We ran r2SCAN+rVV10 on fcc Al(111)/cubic C(111), coincidence cell 2 and found that its minimum interfacial distance is 2.08 Å. When fcc Pd(100)/tetragonal Ba2SnO4(001) is calculated with r2SCAN+rVV10, the minimum interfacial distance is 2.24 Å and the interface dipole barrier is 2.83 eV. When hexagonal WN(0001)/monoclinic TiS3(001) is calculated with r2SCAN+rVV10, the minimum interfacial distance is 2.30 Å and the interface dipole barrier is 0.470 eV. We ran r2SCAN+rVV10 on cubic FeCo(110)/cubic C(110) and found that its minimum interfacial distance is 2.07 Å.